We ran rigid-ion Morse (force field) on Sn2GeSiO8 (space group I-4) (+0.8% biaxial strain in the (110) plane) and found that its volume is 10.6 Å³ per atom. When B1 cesium chloride is calculated with DFT (LDA), the mean electron mass is 0.38 electron masses.